Simulation summary

With DFT-r2SCAN, we obtain for Y2AuZn4Ga3 (P-4m2) a nearest neighbours (Zn–Ga) of 2.38 Å, a nearest neighbours (Au–Zn) of 2.55 Å and a nearest neighbours (Y–Ga) of 3.15 Å.
Calculations on Ca2Ni3Ge2 (Pmma) with DFT-r2SCAN yield a nearest neighbours (Ni–Ge) of 2.32 Å, a nearest neighbours (Ca–Ni) of 2.75 Å and a nearest neighbours (Ca–Ge) of 3.04 Å.
Calculations on LaPt2Si2 (P2_1/c) with DFT-r2SCAN yield a nearest neighbours (Pt–Si) of 2.43 Å and a nearest neighbours (La–Si) of 3.19 Å.
With DFT-r2SCAN, we obtain for La4Pd12Al (Im-3m) a nearest neighbours (Pd–Al) of 2.47 Å, a nearest neighbours (Pd–Pd) of 2.82 Å and a nearest neighbours (La–Pd) of 3.04 Å.
Calculations on V5W4Al (P4/mmm) with DFT-r2SCAN yield a nearest neighbours (V–W) of 2.60 Å and a nearest neighbours (V–Al) of 2.67 Å.
Calculations on CaLa3P4 (Pm-3m) with r2SCAN+rVV10 yield a nearest neighbours (Ca–P) of 3.00 Å and a nearest neighbours (La–P) of 3.00 Å.
Calculations on Lu2O2(CO3) (Cmcm) with DFT-r2SCAN yield a nearest neighbours (C–O) of 1.26 Å and a nearest neighbours (Lu–O) of 2.22 Å.
Calculations on Li3MnCr2Se6 (C2/m) with DFT-r2SCAN yield a nearest neighbours (Cr–Se) of 2.56 Å, a nearest neighbours (Mn–Se) of 2.60 Å and a nearest neighbours (Li–Se) of 2.72 Å.
With DFT-r2SCAN, we obtain for Zr2Nb2Pt (I4/mmm) a nearest neighbours (Nb–Nb) of 2.82 Å and a nearest neighbours (Zr–Pt) of 2.90 Å.
Calculations on TaOI2Cl (C2/m) with r2SCAN+rVV10 yield a nearest neighbours (Ta–O) of 1.93 Å, a nearest neighbours (Ta–Cl) of 2.29 Å and a nearest neighbours (Ta–I) of 2.65 Å.
Calculations on Cu19Ge16 (P1) with DFT-r2SCAN yield a nearest neighbours (Cu–Ge) of 2.41 Å and a nearest neighbours (Cu–Cu) of 2.42 Å.
With DFT-r2SCAN, we obtain for Sr2LuSbO6 (R-3) a nearest neighbours (Sb–O) of 1.98 Å, a nearest neighbours (Lu–O) of 2.18 Å and a nearest neighbours (Sr–O) of 2.54 Å.
With DFT-r2SCAN, we obtain for MgRh4Zn2Si (P4/mmm) a nearest neighbours (Rh–Si) of 2.53 Å, a nearest neighbours (Rh–Zn) of 2.53 Å and a nearest neighbours (Mg–Rh) of 2.64 Å.
Calculations on Zn5Al (C2/m) with DFT-r2SCAN yield a nearest neighbours (Zn–Zn) of 2.71 Å and a nearest neighbours (Zn–Al) of 2.73 Å.
Calculations on Ba2PdAuIn4 (Amm2) with DFT-r2SCAN yield a nearest neighbours (Pd–In) of 2.78 Å, a nearest neighbours (Au–In) of 2.82 Å, a nearest neighbours (Ba–Pd) of 3.35 Å and a nearest neighbours (Ba–Au) of 3.42 Å.
With DFT-r2SCAN, we obtain for Sc4RhTe (Pnma) a nearest neighbours (Sc–Rh) of 2.68 Å and a nearest neighbours (Sc–Te) of 2.98 Å.
With r2SCAN+rVV10, we obtain for TlGeCl3 (P21/m) a nearest neighbours (Ge–Cl) of 2.31 Å and a nearest neighbours (Tl–Cl) of 3.25 Å.
Calculations on Li2Cr3WO8 (Cc) with r2SCAN+U yield a nearest neighbours (Li–O) of 1.75 Å, a nearest neighbours (W–O) of 1.90 Å and a nearest neighbours (Cr–O) of 1.94 Å.
Calculations on La2PtTe (P63/mmc) with r2SCAN+rVV10 yield a nearest neighbours (La–Pt) of 2.97 Å and a nearest neighbours (La–Te) of 3.34 Å.
With r2SCAN+rVV10, we obtain for C22H28N2NiO10 (P-1) a nearest neighbours (H–O) of 0.97 Å, a nearest neighbours (H–C) of 1.08 Å, a nearest neighbours (C–O) of 1.26 Å, a nearest neighbours (N–C) of 1.33 Å, a nearest neighbours (C–C) of 1.37 Å and a nearest neighbours (Ni–O) of 1.99 Å.
With DFT-r2SCAN, we obtain for Cu2Ag4Au5 (Pbam) a nearest neighbours (Cu–Au) of 2.62 Å, a nearest neighbours (Cu–Ag) of 2.73 Å, a nearest neighbours (Ag–Ag) of 2.86 Å and a nearest neighbours (Au–Au) of 2.86 Å.
Calculations on BiMnRuO6 (P4_2nm) with r2SCAN+U yield a nearest neighbours (Ru–O) of 1.89 Å, a nearest neighbours (Mn–O) of 1.93 Å and a nearest neighbours (Bi–O) of 2.16 Å.
Calculations on Y2Ni2Sn (P4/mbm) with DFT-r2SCAN yield a nearest neighbours (Ni–Ni) of 2.45 Å, a nearest neighbours (Y–Ni) of 2.82 Å and a nearest neighbours (Ni–Sn) of 2.93 Å.
With r2SCAN+rVV10, we obtain for USI3 (Imma) a nearest neighbours (U–S) of 2.56 Å and a nearest neighbours (U–I) of 2.87 Å.
Calculations on HgNb2Te4 (P3m1) with r2SCAN+rVV10 yield a nearest neighbours (Nb–Te) of 2.80 Å and a nearest neighbours (Hg–Te) of 3.57 Å.
With DFT-r2SCAN, we obtain for Pd2PtAs (Cmcm) a nearest neighbours (Pt–As) of 2.51 Å and a nearest neighbours (Pd–As) of 2.56 Å.
With r2SCAN+rVV10, we obtain for C10H6F4I2N2S (P-1) a nearest neighbours (C–I) of 2.09 Å.
With DFT-r2SCAN, we obtain for RbAg3SeS (C2/m) a nearest neighbours (Ag–S) of 2.50 Å, a nearest neighbours (Ag–Se) of 2.63 Å and a nearest neighbours (Rb–S) of 3.42 Å.
With r2SCAN+U, we obtain for Li4CoAlO6 (C2) a nearest neighbours (Co–O) of 1.85 Å, a nearest neighbours (Al–O) of 1.89 Å and a nearest neighbours (Li–O) of 1.97 Å.
Calculations on Pd9Ga2Sn (P4/mmm) with DFT-r2SCAN yield a nearest neighbours (Pd–Ga) of 2.73 Å, a nearest neighbours (Pd–Pd) of 2.74 Å and a nearest neighbours (Pd–Sn) of 2.79 Å.
Calculations on Rb2NpW3O12 (R-3m) with DFT-r2SCAN yield a nearest neighbours (W–O) of 1.89 Å, a nearest neighbours (Np–O) of 2.21 Å and a nearest neighbours (Rb–O) of 3.13 Å.
Calculations on AgCu2I4 (P-42m) with r2SCAN+rVV10 yield a nearest neighbours (Cu–I) of 2.58 Å and a nearest neighbours (Ag–I) of 2.76 Å.